Simulation summary

IrGa2Al6 in P-62m | r2SCAN | nearest neighbours (Ir–Al) 2.53 Å | nearest neighbours (Ga–Al) 2.59 Å
CuAuSb₂ in Amm2, #38 | r2SCAN | plasma frequency 5.70 eV | rms Fermi velocity 10.0 ×10⁵ m/s | resistivity times mean free path 16.3 ×10⁻¹⁶ Ω m² | lowest plasma frequency 3.16 eV | highest plasma frequency 7.71 eV | resistivity times mean free path along best axis 9.40 ×10⁻¹⁶ Ω m²
Ni₄Cu₄Ga in I4/mmm, #139 | r2SCAN | resistivity times mean free path along worst axis 12.1 ×10⁻¹⁶ Ω m²
ZrTaB₄ in P6/mmm, #191 | r2SCAN | interband ε2 (0.5 eV) 28 | interband ε2 (0.75 eV) 35 | interband ε2 (1 eV) 27 | interband ε2 (1.25 eV) 20 | interband ε2 (1.5 eV) 18 | interband ε2 (2 eV) 15
Sr(VO)₂(AsO₄)₂ in P2₁2₁2₁, #19 | r2SCAN+U | gap slope with pressure -15.5 meV/GPa | calculated gap slope with log volume 1.34 eV | calculated least direct gap slope with log volume 1.34 eV | log moment slope with log volume 0.41 | hydrostatic bulk modulus 86.5 GPa
La₈RuIr₅ in I-4, #82 | r2SCAN | electrons per atom (filled shells, La 5d) 2.1 | band centre from the Fermi level (filled shells, La 5d) -2.38 eV | electrons per atom (filled shells, La 4f) 0.2 | band centre from the Fermi level (filled shells, La 4f) -1.86 eV | electrons per atom (filled shells, Ru 4d) 7.5 | band centre from the Fermi level (filled shells, Ru 4d) -1.44 eV
Hf₄Zr₄In₃ in Immm, #71 | r2SCAN | width of hyperbolic range 0.00 eV | mean interband ε2 from 800 to 2500 nm 35
Sr2InGaTe5 in Cmc21 | r2SCAN+rVV10 | calculated least direct gap with spin-orbit coupling 0.75 eV